Calculated properties

According to harmonic transition-state theory on optB88-vdW//rev-vdW-DF2, the reaction Ru(cymene)* → Ru* + cymene* on Ru(10-11) (cymene: p-cymene) (remark: the same calculation in rev-vdW-DF2 missed its lab check on barriers; the path may rise further; only an estimate, as no saddle converged) has a log10 of the forward rate constant in s⁻¹ (200 °C) of 1.9, a log10 of the forward rate constant in s⁻¹ (300 °C) of 3.9, a log10 of the forward rate constant in s⁻¹ (400 °C) of 5.3 and a log10 of the backward rate constant in s⁻¹ (300 °C, per site at unit coverages) of 2.2.

At the harmonic transition-state theory on optB88-vdW//rev-vdW-DF2 level, MoO$_{2}$Br$_{2}$* → MoOBr$_{2}$* + O* on Mo(110) precovered with 7.1 CH$_{3}$/nm² (supercell area of 1.12 nm²) (remark: the same calculation in rev-vdW-DF2 missed its lab check on clean surfaces' barriers; may be too fast, as any rise to the separated fragments isn't counted) shows a log10 of the forward rate constant in s⁻¹ (200 °C) of 3.0, a log10 of the forward rate constant in s⁻¹ (300 °C) of 4.7, a log10 of the forward rate constant in s⁻¹ (400 °C) of 5.9 and a log10 of the reaction probability per collision from the gas (300 °C, if the layer doesn't block it) of 0.0.

At the harmonic transition-state theory on optB88-vdW//rev-vdW-DF2 level, the reaction H2* + F* → HF* + H* on Si-terminated hexagonal MoSi2(10-11) (remark: the same calculation in rev-vdW-DF2 missed its lab check on barriers; DFT didn't follow the whole path) shows a log10 of the forward rate constant in s⁻¹ (200 °C, per site at unit coverages) of -5.1, a log10 of the forward rate constant in s⁻¹ (300 °C, per site at unit coverages) of -2.6, a log10 of the forward rate constant in s⁻¹ (400 °C, per site at unit coverages) of -0.9 and a log10 of the backward rate constant in s⁻¹ (300 °C, per site at unit coverages) of 5.9.

At the harmonic transition-state theory on optB88-vdW//rev-vdW-DF2 level, the reaction Rh(C2H5)(PF3)2* + H* → Rh(PF3)2* + C2H6* on Rh(111) (remark: the same calculation in rev-vdW-DF2 missed its lab check on barriers) shows a log10 of the forward rate constant in s⁻¹ (200 °C, per site at unit coverages) of 5.7, a log10 of the forward rate constant in s⁻¹ (300 °C, per site at unit coverages) of 7.0, a log10 of the forward rate constant in s⁻¹ (400 °C, per site at unit coverages) of 7.9 and a log10 of the backward rate constant in s⁻¹ (300 °C, per site at unit coverages) of 6.0.

According to harmonic transition-state theory on optB88-vdW//rev-vdW-DF2, *OSiO → *SiO + *O over Ir(211) (remark: the same calculation in rev-vdW-DF2 missed its lab check on barriers) has a log10 of the forward rate constant in s⁻¹ (200 °C) of -1.2, a log10 of the forward rate constant in s⁻¹ (300 °C) of 1.3, a log10 of the forward rate constant in s⁻¹ (400 °C) of 3.1 and a log10 of the backward rate constant in s⁻¹ (300 °C, per site at unit coverages) of 0.0.